DFT results

## bare (0001) face of ruthenium, (2,4-dimethylpentadienyl)(ethylcyclopentadienyl)ruthenium adsorbed on a full inhibitor layer of butanal (bound by butanal → C4H7O* + ½ H2; 3.8 per nm²), 1.57 nm² cell, gas at 10 Pa
transition-state theory on optB88-vdW//r2SCAN+rVV10 results
remark: not checked against measurements; with estimated vibrations
log10 of the equilibrium fractional coverage by the intact molecule, ignoring reactions (250 °C): -7.6

## a-SiO$_{2}$ slab with 4.1 surface OH per nm², tetrakis(dimethylamido)hafnium adsorbed on a full inhibitor layer of benzotriazole (bound by benzotriazole + OH* → C6H4N3* + H2O; 2.1 per nm²), 1.45 nm² cell, gas at 10 Pa
transition-state theory on HSE06-D3(BJ)//r2SCAN+rVV10 results
remark: not checked against measurements; one patch of a glass that a learned potential made; the slab has a lower form; with estimated vibrations
log10 of the equilibrium fractional coverage by the intact molecule, ignoring reactions (250 °C): -7.0